DFT results

Within LAK ΔSCF on r²SCAN geometries, a Ti atom (bonded to 2 N at 1.86 Å and 2 O at 1.87 Å; 1.8 Å from the defect's centre; 0.9 Å outside the electrode's outer plane) at a Ti vacancy (in the electrode's outer plane) in a stack of m-HfO₂(010) with TiN(001) top and bottom electrodes and 3.7 additional O atoms per nm² (remark: atoms' shifts narrowly missed their lab check; one small model of the interface; includes a wider rearrangement of the stack; atoms move off their sites) is found to have a core-level Ti 2p3/2 binding energy (from the Fermi level, calibrated to one measured line) of 455.93 eV and a core-level Ti 2p binding-energy shift (relative to the mean line inside the electrode without the defect) of 1.10 eV.
Within PBEsol ΔSCF on r²SCAN+rVV10 geometries, a Ti atom (in a molecule with no bond to the surface; bonded to 4 Br) of intact adsorbed TiBr4 on OH-terminated amorphous SiO₂ (4.1 OH nm⁻²) (coverage 0.69 per nm²) (remark: its lab check passed, but had no case like this; one small patch, and a learned potential made the glass; the surface is metastable, as it has a lower form; its calibration, in a metal, may not carry over; less sure for a transition metal in a compound) is found to have a core-level Ti 2p3/2 binding energy (from the vacuum level of the adsorbate-free surface, calibrated to one measured line) of 463.05 eV.
A Ti atom (bonded to 3 N at 2.07 to 2.13 Å and 2 O at 2.13 to 2.20 Å; 2.1 Å from the defect's centre; in the electrode's outer plane that the polarization points towards) at an O vacancy (1.5 Å outside the electrode's outer plane that the polarization points towards) in a stack of orthorhombic-phase Hf₀.₅Zr₀.₅O₂ with TiN(111) top and bottom electrodes and 5.6 O atoms added per nm² was studied in PBEsol ΔSCF on r²SCAN geometries (remark: atoms' shifts narrowly missed their lab check; one small model of the interface; the oxide has a head-to-head domain wall; includes a wider rearrangement of the stack; atoms move off their sites), where its core-level Ti 2p3/2 binding energy (from the Fermi level, calibrated to one measured line) equals 455.06 eV, its core-level Ti 2p binding-energy shift (relative to the mean line inside the electrode without the defect) equals -0.54 eV, its initial-state part of the Ti 2p shift (relative to the mean line inside the electrode without the defect) equals -0.44 eV and its final-state (screening) part of the Ti 2p shift (relative to the mean line inside the electrode without the defect) equals -0.10 eV.
Within RPBE ΔSCF on r²SCAN+rVV10 geometries, a surface Ti atom (bonded to H and 9 Ti, and to O of the adsorbate; 0.1 Å above the adsorbate-free surface's top heavy atom) beside the adsorbed product of the step H2O → OH* + H* (H2O dissociates at a bond to H) on bare Ti(0001) (coverage 0.84 per nm²) (remark: its lab check passed, but had no case like this; the product may have lower forms) is found to have a core-level Ti 2p3/2 binding energy (from the Fermi level, calibrated to one measured line) of 453.90 eV and a core-level Ti 2p3/2 binding-energy shift (relative to the substrate's own line) of 0.16 eV.
Within r²SCAN ΔSCF on r²SCAN+rVV10 geometries, a surface Ti atom (bonded to H and 5 N; 0.1 Å above the adsorbate-free surface's top heavy atom; one of 2 alike) beside the adsorbed product of the step B2H6 → H* + B2H5* (B2H6 dissociates at its B-H bond) on clean TiN(100) surface (coverage 0.86 per nm²) (remark: its lab check passed, but had no case like this; its calibration, in a metal, may not carry over; the product may have lower forms) is found to have a core-level Ti 2p3/2 binding energy (from the Fermi level, calibrated to one measured line) of 455.01 eV.
A surface Ti atom (bonded to 5 O, and to Cl of the adsorbate; 1.5 Å below the adsorbate-free surface's top heavy atom) beside the adsorbed product of the step O-H* + TiCl4 → O-TiCl3* + HCl on hydroxylated anatase TiO2(001), with 4.7 terminal OH per nm² (coverage 0.78 per nm²) was studied in r²SCAN ΔSCF on r²SCAN+rVV10 geometries (remark: its lab check passed, but had no case like this; the real surface's full reconstruction is left out; its calibration, in a metal, may not carry over; the product may have lower forms; less sure, as electrons probably drifted into a level that the hole pulls down; less sure for a transition metal in a compound), where its core-level Ti 2p3/2 binding energy (from the vacuum level of the adsorbate-free surface, calibrated to one measured line) equals 463.53 eV.
Within RPBE ΔSCF on r²SCAN+rVV10 geometries, a surface Ti atom (bonded to H and 8 Si, and to C and Zn of the adsorbate; 0.1 Å above the adsorbate-free surface's top heavy atom; one of 2 alike) beside intact adsorbed ZnMe2 on clean (001) face of TiSi₂ in the C54 structure (coverage 0.64 per nm²) (remark: its lab check passed, but had no case like this; the thin slab distorts; the surface is metastable, as it has a lower form; its calibration, in a metal, may not carry over) is found to have a core-level Ti 2p3/2 binding energy (from the Fermi level, calibrated to one measured line) of 454.07 eV.
A Ti atom (bonded to 4 I, and to Ru of the surface) of intact adsorbed TiI4 on Ru(0001) (clean surface) (coverage 0.99 per nm²) was studied in RPBE ΔSCF on r²SCAN+rVV10 geometries (remark: its lab check passed, but had no case like this; partly dissociated, with a bond stretched by over 18%; its calibration, in a metal, may not carry over; at best metastable, as a reacted form is lower; less sure for a transition metal in a compound), where its core-level Ti 2p3/2 binding energy (from the Fermi level, calibrated to one measured line) equals 454.26 eV.
A Ti atom (bonded to 5 N at 2.05 to 2.16 Å; 2.1 Å from the defect's centre; in the electrode's outer plane) at an O vacancy (2.0 Å into the monoclinic ZrO2(010) from the electrode's outer plane) in a stack of monoclinic ZrO2(010) between TiN(001) electrodes was studied in LAK ΔSCF on r²SCAN geometries (remark: atoms' shifts narrowly missed their lab check; one small model of the interface; the stack has a lower, rebuilt form; the stack's own moments are left out), where its core-level Ti 2p3/2 binding energy (from the Fermi level, calibrated to one measured line) equals 454.73 eV and its core-level Ti 2p binding-energy shift (relative to the mean line inside the electrode without the defect) equals -0.27 eV.
A Ti atom (in Cl3Ti; bonded to 3 Cl, and to 2 O of the surface) of the adsorbed product of the step TiCl4 → TiCl3* + Cl* on bare β-Ga2O3(010) (coverage 0.73 per nm²) was studied in HSE06 ΔSCF on r²SCAN+rVV10 geometries (remark: its lab check passed, but had no case like this; the surface is metastable, as it has a lower form; its calibration, in a metal, may not carry over; the product may have lower forms; less sure, as electrons probably drifted into a level that the hole pulls down; less sure for a transition metal in a compound), where its core-level Ti 2p3/2 binding energy (from the vacuum level of the adsorbate-free surface, calibrated to one measured line) equals 463.97 eV.